Simulation summary

Within DFT-r2SCAN, a (11-20) slab of trigonal SrY2S3 [P-3m1] (5.9 Å thin film) is found to have a work function of 2.3 eV. Within DFT-PBEsol, a (11-20) slab of rhombohedral ScSnO2 [R-3m] (9.6 Å thin film) is found to have a work function of 3.5 eV.